First-principles data

At the r2SCAN+rVV10 level, the band of the umbrella of CH3 bonded to Ga (2 modes per cell) at the reacting site after the step Hf-O-H* + GaMe3 → Hf-O-GaMe2* + CH4 (earlier: HfCl4 binds at O-H and loses Cl as HCl, then H2O replaces the grafted group's Cl with OH, releasing HCl (three times)) on hydroxylated (101) face of α-cristobalite SiO2 with 4.9 OH nm⁻² present as single silanols (1.6 nm² cell) (remark: not checked against measurements; the product may have lower forms) shows an integrated IR absorption intensity per cell, polarised along the surface normal of 8.0 km/mol.